{"formula": "NO2F", "sg": "C2/c", "xc": "the Bethe-Salpeter equation for an X-ray absorption spectrum (on r2SCAN's bands)", "cross-section at the first peak of the F K edge by the Bethe-Salpeter equation [Mb]": 4.14}
{"formula": "TiSnF6(101) slab", "sg": "Cc", "xc": "r2SCAN", "surface energy [J/m²]": 0.26}
{"formula": "NaCuPdO2", "sg": "Pnma", "case": "temperature: 300", "xc": "Boltzmann equation in PET-MAD, on a structure that the potential relaxed and DFT didn't", "mean lattice thermal conductivity at 300 K by the Boltzmann equation in a learned potential [W/(m K)]": 7.22, "lattice thermal conductivity in its best direction at 300 K by the Boltzmann equation in a learned potential [W/(m K)]": 14.63, "lattice thermal conductivity in its worst direction at 300 K by the Boltzmann equation in a learned potential [W/(m K)]": 2.26, "ratio of the best direction's lattice thermal conductivity to the worst's at 300 K by the Boltzmann equation in a learned potential": 6.47, "mean lattice thermal conductivity with one isotope of each element at 300 K by the Boltzmann equation in a learned potential [W/(m K)]": 7.40, "mean width of the phonons, as a share of their frequency, at 300 K by the Boltzmann equation in a learned potential [%]": 1.60}
{"formula": "CoBe4", "sg": "I4/m", "xc": "r2SCAN", "net moment [μB per atom]": 0.00}